cubic FeMn (Pm-3m, cubic), (110) surface, film thickness 5.9 Å by PBEsol => work function φ 5.0 eV